compound & space group & method & Pd 4d partial density of states at the Fermi level per eV per Pd atom & Hf 5d partial density of states at the Fermi level per eV per Hf atom & S 3p partial density of states at the Fermi level per eV per S atom \\
\hline
PdHf₃S₆ & R3̄ & r2SCAN meta-GGA & 0.29 & 0.098 & 0.047 \\